Calculated properties

cubic Sc$_{6}$Al$_{2}$N (111) (Fm$\bar{3}$m, no. 225)
functional: DFT (r2SCAN)
surface energy σ: 1.3 J m⁻²

tetragonal TaNb$_{2}$B$_{2}$ (111) (P4/mbm, no. 127)
functional: DFT (r2SCAN)
surface energy σ: 3.3 J m⁻²

C15 ScNi$_{2}$ (110), NSP calculation
functional: DFT (r2SCAN)
surface energy σ: 2.1 J m⁻²

Sc2NiGa8 (P4/mmm), (100) surface, no spin
functional: DFT (r2SCAN)
surface energy σ: 1.1 J m⁻²

monoclinic Cd$_{2}$Sn$_{2}$SbP$_{3}$ (010) (C2, no. 5)
functional: DFT (r2SCAN)
surface energy σ: 0.6 J m⁻²

Sc3Cu4Si4 (Immm), (114) surface
functional: DFT-PBEsol
surface energy σ: 1.8 J m⁻²

hcp gadolinium (20$\bar{2}$1)
functional: DFT (r2SCAN)
surface energy σ: 1.0 J m⁻²

hexagonal TiRu$_{6}$P$_{4}$ (10$\bar{1}$1) (P$\bar{6}$m2, no. 187)
functional: DFT (r2SCAN)
surface energy σ: 2.0 J m⁻²

orthorhombic Sc$_{2}$Al$_{3}$ (100) (Fdd2, no. 43)
functional: DFT (r2SCAN)
surface energy σ: 1.4 J m⁻²

monoclinic SbAsSe$_{3}$ (010) (P2$_{1}$/c, no. 14)
functional: r²SCAN+rVV10
surface energy σ: 0.2 J m⁻²

tetragonal NiIr$_{3}$Si$_{2}$ (210) (P$\bar{4}$m2, no. 115), NSP calculation
functional: DFT (r2SCAN)
surface energy σ: 2.3 J m⁻²

tetragonal AgCuMgSiTe$_{4}$ (001) (I$\bar{4}$, no. 82)
functional: r²SCAN+rVV10
surface energy σ: 0.5 J m⁻²

orthorhombic Zr$_{4}$InC$_{2}$ (011) (Cmcm, no. 63)
functional: DFT (r2SCAN)
surface energy σ: 1.9 J m⁻²

monoclinic NdFeGe$_{2}$ (111) (P2$_{1}$/m, no. 11)
functional: DFT (r2SCAN)
surface energy σ: 0.9 J m⁻²

tetragonal silver indium telluride (AgInTe$_{2}$) (I$\bar{4}$2d, no. 122), (110) surface
functional: DFT (r2SCAN)
surface energy σ: 0.3 J m⁻²

Li2BaSi (Pmmn), (101) surface
functional: DFT (r2SCAN)
surface energy σ: 0.5 J m⁻²

monoclinic HfZrC (31$\bar{1}$) (C2/m, no. 12)
functional: DFT (r2SCAN)
surface energy σ: 1.9 J m⁻²

InAlS3 (P61), (10-11) surface
functional: r²SCAN+rVV10
surface energy σ: 0.6 J m⁻²

orthorhombic TaNbB (021) (Cmcm, no. 63)
functional: r²SCAN+rVV10
surface energy σ: 3.6 J m⁻²

tetragonal MgZnSnO$_{4}$ (001) (P4$_{1}$22, no. 91)
functional: DFT (r2SCAN)
remark: may be polar
surface energy σ: 1.8 J m⁻²

Hf2Ti2C3 (C2/m), (101) surface
functional: DFT (r2SCAN)
surface energy σ: 2.1 J m⁻²

orthorhombic Na$_{2}$Te$_{2}$O$_{7}$ (121) (Imma, no. 74)
functional: DFT (r2SCAN)
remark: may be polar
surface energy σ: 1.1 J m⁻²

orthorhombic HgCd$_{2}$Te$_{3}$ (110) (Cmc2$_{1}$, no. 36)
functional: DFT (r2SCAN)
surface energy σ: 0.2 J m⁻²

cubic MgIn$_{5}$S$_{8}$ (211) (F$\bar{4}$3m, no. 216)
functional: DFT (r2SCAN)
surface energy σ: 0.3 J m⁻²